## ScHf2Rh4Zn in R-3m
r²SCAN results
interband part of Im ε(ω) at a photon energy of 0.5 eV: 45
interband part of Im ε(ω) at a photon energy of 0.75 eV: 35
interband part of Im ε(ω) at a photon energy of 1 eV: 33
interband part of Im ε(ω) at a photon energy of 1.25 eV: 23
interband part of Im ε(ω) at a photon energy of 1.5 eV: 15
interband part of Im ε(ω) at a photon energy of 2 eV: 11

## MgTiPdPt in F-43m
r²SCAN results
ω_p: 4.56 eV
√⟨v_F²⟩: 4.15 ×10⁵ m/s
figure of merit ρ_0λ: 10.0 ×10⁻¹⁶ Ω m²

## Hf3Zr2In2 in C2/m
r²SCAN results
nearest-neighbour Hf–Hf distance: 3.02 Å
minimum hafnium–indium bond distance d_min: 3.04 Å
minimum hafnium–zirconium bond distance d_min: 3.08 Å

## DyCdGa in P-62m
r²SCAN results
unscreened Drude plasma frequency ħω_p: 1.72 eV
minimum unscreened ħω_p over polarizations: 1.24 eV
ħω of the lowest plasmon: 12.37 eV
fraction of incident sunlight absorbed by an opaque specimen: 43 %
visible transmittance T_vis at a film thickness of 10 nm: 18 %
hyperbolic bandwidth: 0.00 eV

## Tm4Ni2InGe4 in C2/m
r²SCAN results
colour parameter L*: 76
redness (a*): -1
CIELAB yellow-blue coordinate b*: 3
metric chroma C*_ab: 3

## Eu2H2BrCl in P4mm
r²SCAN results
n-type DOS effective mass: 0.43 m₀
effective DOS N_c (T = 300 K): 7.1e+18 cm⁻³
splitting between the lowest CB and the next like-spin CB: 1.03 eV
E_CBM(opposite spin) − E_CBM: 0.48 eV
valence band DOS mass: 48 m₀
valence band effective density of states N_v at 300 K: 8.5e+21 cm⁻³

## SrWON2 in P1
HSE results
calculated minimum direct energy gap: 1.42 eV
calculated band gap including spin-orbit coupling: 1.41 eV
calculated minimum direct band gap with spin-orbit coupling: 1.41 eV

## Th2Zn17-type Sm2Zn17
r²SCAN results
wavelength of the reflectance dip: 550 nm
reflectivity at the dip wavelength: 58 %